[LAK] CsCl-type MgPd: near-Fermi-level density of states (DOS, window half-width ≈ 0.2 eV) = 0.427 states/eV per atom
[DFT-PBE] MnPdAsCl (P3m1), 4 GPa (remark: doubtful): near-Fermi-level density of states (DOS, window half-width ≈ 0.2 eV) = 0.290 states/eV per atom, near-EF spin polarization = -18.74 %
[DFT (LDA)] PbGeCTe (R3m): near-Fermi-level density of states (DOS, window half-width ≈ 0.2 eV) = 0.242 states/eV per atom
[DFT-r2SCAN] Ru₂Rh (Cmcm), -2% (100) biaxial strain: near-Fermi-level density of states (DOS, window half-width ≈ 0.2 eV) = 0.790 states/eV per atom, strain-induced change in total energy = 23.81 meV/atom, avg. in-plane stress (+ = tension) = -14.14 GPa
[DFT-PBE] CdNiCl₄ (I4̄): near-Fermi-level density of states (DOS, window half-width ≈ 0.2 eV) = 0.891 states/eV per atom, near-EF spin polarization = -100 %, highest spin moment of any atom = 1.455 μB
[DFT-PBE] hcp zirconium, +3% (101̄0) biaxial strain: near-Fermi-level density of states (DOS, window half-width ≈ 0.2 eV) = 1.154 states/eV per atom, avg. in-plane stress (+ = tension) = 4.623 GPa
[rev-vdW-DF2] GaBAsSb (R3m): near-Fermi-level density of states (DOS, window half-width ≈ 0.2 eV) = 0.371 states/eV per atom, Fermi-surface average of vF = 8.630 10⁵ m/s
[DFT (LDA)] NbW (Cmmm): near-Fermi-level density of states (DOS, window half-width ≈ 0.2 eV) = 0.567 states/eV per atom, Fermi-surface average of vF = 8.208 10⁵ m/s
[LDA (VWN)] cubic tetranickel nitride, -1% (110) biaxial strain: near-Fermi-level density of states (DOS, window half-width ≈ 0.2 eV) = 1.565 states/eV per atom, near-EF spin polarization = -37.53 %, highest spin moment of any atom = 0.574 μB
[DFT-PBEsol] VSeTe, isolated sheet, in-plane uniaxial ε = +1.5%, ⊥ shortest lattice translation: near-Fermi-level density of states (DOS, window half-width ≈ 0.2 eV) = 0.401 states/eV per atom, near-EF spin polarization = -15.23 %, highest spin moment of any atom = 0.785 μB, strain-induced change in total energy = 1.550 meV/atom, uniaxial stress (tension positive) = 1.027 N/m
[DFT (LDA)] TaMoSe₄ (P6̄m2): near-Fermi-level density of states (DOS, window half-width ≈ 0.2 eV) = 0.433 states/eV per atom
[WC] ordered Al₀.₂Ga₀.₈ (P4/nbm), using the InGa₄ cell parameters: near-Fermi-level density of states (DOS, window half-width ≈ 0.2 eV) = 0.412 states/eV per atom